Computed values

crystal & space group & theory & result & expt. \\
\hline
PbFe$_2$Cl$_8$ & C2/m, monoclinic & r2SCAN+U+rVV10 & hole effective mass perpendicular to the ab plane 3.4 m0; hole effective mass along [010] 4.0 m0; hole effective mass along a 4.7 m0 & - \\
La$_2$Ag$_5$Al$_3$ & P$\bar{4}$m2, tetragonal & r2SCAN & V$_{zz}$ at the La nucleus 4.13 ×10²¹ V/m²; La-site field-gradient asymmetry parameter 0.02; La quadrupolar coupling constant C$_Q$ (absolute value) 20.6 MHz; highest-frequency La NQR line 4.41 MHz & - \\
ZrRhGa2 & Cmcm & r2SCAN & E$_f$ -0.79 eV atom⁻¹ & - \\
NbMnRu2 & Fm-3m & r2SCAN & volume 14.8 Å³/atom & - \\
Sc3MgGa2 & P-3m1 & r2SCAN & Sc 3d orbital occupancy per atom 2.0; centre of gravity of the occupied Sc 3d states with respect to the Fermi energy -1.55 eV; Ga 4s orbital occupancy per atom 1.3; centre of gravity of the occupied Ga 4s states with respect to the Fermi energy -6.61 eV; Ga 4p orbital occupancy per atom 2.8; centre of gravity of the occupied Ga 4p states with respect to the Fermi energy -2.32 eV & - \\
Ba$_2$SrGeO & P4/mmm, tetragonal & r2SCAN+rVV10 & N(E$_F$) 0.018 per eV per atom & - \\
C$_8$HCsN$_4$O$_2$ & P$\bar{1}$, triclinic & HSE06 & calculated E$_g$^dir 2.46 eV; calculated band gap in the presence of spin-orbit coupling 2.42 eV & - \\
antimonselite (Sb$_2$Se$_3$) & - & r2SCAN & r²SCAN energy gap without spin-orbit interaction 0.63 eV & band gap = 1.2 eV (orthorhombic) \\